Computed values

* Sc2Rh5ZnGe2 [P4/mbm]: r²SCAN 4s orbital population per Ge atom (occupied states) 1.3, germanium 4s band centre (filled states only, Fermi level at zero) -10.22 eV, 4p orbital population per Ge atom (occupied states) 2.8, germanium 4p band centre (filled states only, Fermi level at zero) -4.53 eV
* CaMg2Ir [Pnma]: r²SCAN 5d orbital population per Ir atom (occupied states) 8.9, iridium 5d band centre (filled states only, Fermi level at zero) -2.13 eV
* C₁₂H₆N₂O₄Pb [Pmn2₁]: r2SCAN+rVV10 6s orbital population per Pb atom (occupied states) 1.9, mean energy of the filled lead 6s states measured from the valence band edge -5.33 eV, 6p orbital population per Pb atom (occupied states) 0.9, mean energy of the filled lead 6p states measured from the valence band edge -3.20 eV, 2p orbital population per C atom (occupied states) 2.5, mean energy of the filled carbon 2p states measured from the valence band edge -5.23 eV
* dysprosium indium nitride (Dy₃InN) [Pm3̄m]: r²SCAN 2p orbital population per N atom (occupied states) 4.1, nitrogen 2p band centre (filled states only, Fermi level at zero) -3.96 eV
* thallium protactinium tin sulfide (Tl₂PaSn₂S₆) [C2/m]: r2SCAN+rVV10 5s orbital population per Sn atom (occupied states) 1.7, tin 5s band centre (filled states only, Fermi level at zero) -5.44 eV, 5p orbital population per Sn atom (occupied states) 1.7, 3p orbital population per S atom (occupied states) 4.5, sulfur 3p band centre (filled states only, Fermi level at zero) -2.85 eV
* molybdenum indium gallium carbide (Mo₄InGaC₂) [P6̄m2]: r²SCAN 4s orbital population per Ga atom (occupied states) 1.1, gallium 4s band centre (filled states only, Fermi level at zero) -6.84 eV, 4p orbital population per Ga atom (occupied states) 2.1, gallium 4p band centre (filled states only, Fermi level at zero) -3.53 eV, 2p orbital population per C atom (occupied states) 3.1, carbon 2p band centre (filled states only, Fermi level at zero) -5.69 eV
* barium neodymium titanium oxide (Ba₆Nd₂Ti₄O₁₇) [P6₃/mmc]: r²SCAN 2p orbital population per O atom (occupied states) 5.1, mean energy of the filled oxygen 2p states measured from the valence band edge -1.94 eV
* Ba-Pt-Au compound BaPtAu₁₁ [C2/m]: r²SCAN 5p orbital population per Ba atom (occupied states) 6.0, barium 5p band centre (filled states only, Fermi level at zero) -13.37 eV, 5d orbital population per Pt atom (occupied states) 9.2, platinum 5d band centre (filled states only, Fermi level at zero) -2.76 eV, 5d orbital population per Au atom (occupied states) 9.8, gold 5d band centre (filled states only, Fermi level at zero) -4.17 eV
* cerium platinum boride (CePt₃B) [P4mm]: r²SCAN 5d orbital population per Ce atom (occupied states) 2.1, cerium 5d band centre (filled states only, Fermi level at zero) -4.00 eV, 4f orbital population per Ce atom (occupied states) 1.2, cerium 4f band centre (filled states only, Fermi level at zero) -0.66 eV, 5d orbital population per Pt atom (occupied states) 8.8, platinum 5d band centre (filled states only, Fermi level at zero) -4.02 eV
* strontium molybdenum oxide (Sr₂MoO₅) [P1]: r²SCAN 4d orbital population per Mo atom (occupied states) 3.4, mean energy of the filled molybdenum 4d states measured from the valence band edge -5.38 eV, 2p orbital population per O atom (occupied states) 5.0, mean energy of the filled oxygen 2p states measured from the valence band edge -2.94 eV
* lithium uranium chloride (LiUCl₆) [C2]: r2SCAN+rVV10 6d orbital population per U atom (occupied states) 2.5, 5f orbital population per U atom (occupied states) 2.7, mean energy of the filled uranium 5f states measured from the valence band edge -1.25 eV, 3p orbital population per Cl atom (occupied states) 5.3, mean energy of the filled chlorine 3p states measured from the valence band edge -2.23 eV
* Hf2 O12 P2 Se1 [Cc]: r²SCAN 5d orbital population per Hf atom (occupied states) 1.7, mean energy of the filled hafnium 5d states measured from the valence band edge -4.06 eV, 3p orbital population per P atom (occupied states) 1.0, mean energy of the filled phosphorus 3p states measured from the valence band edge -4.94 eV, 4p orbital population per Se atom (occupied states) 1.3, mean energy of the filled selenium 4p states measured from the valence band edge -6.61 eV
* La2Al3Si4 [Cmce]: r²SCAN 5d orbital population per La atom (occupied states) 2.3, lanthanum 5d band centre (filled states only, Fermi level at zero) -3.34 eV, 4f orbital population per La atom (occupied states) 0.2, lanthanum 4f band centre (filled states only, Fermi level at zero) -1.84 eV, 3p orbital population per Al atom (occupied states) 1.9, aluminum 3p band centre (filled states only, Fermi level at zero) -4.66 eV
* C₂₀H₂₂Br₂I₂N₈O₄S₂ [P1̄]: r2SCAN+rVV10 2p orbital population per N atom (occupied states) 3.6, mean energy of the filled nitrogen 2p states measured from the valence band edge -5.54 eV, 3p orbital population per S atom (occupied states) 1.5, mean energy of the filled sulfur 3p states measured from the valence band edge -7.42 eV, 5p orbital population per I atom (occupied states) 5.0, mean energy of the filled iodine 5p states measured from the valence band edge -1.24 eV
* As1 Pt2 Te1 [R3m]: r2SCAN+rVV10 5s orbital population per Te atom (occupied states) 1.9, tellurium 5s band centre (filled states only, Fermi level at zero) -11.78 eV, 5p orbital population per Te atom (occupied states) 4.0, tellurium 5p band centre (filled states only, Fermi level at zero) -3.76 eV
* anti-Ruddlesden-Popper Ca₄Sb₂O: r2SCAN+rVV10 5s orbital population per Sb atom (occupied states) 1.8, mean energy of the filled antimony 5s states measured from the valence band edge -8.38 eV, 5p orbital population per Sb atom (occupied states) 5.0, mean energy of the filled antimony 5p states measured from the valence band edge -1.46 eV, 2p orbital population per O atom (occupied states) 5.4, mean energy of the filled oxygen 2p states measured from the valence band edge -3.81 eV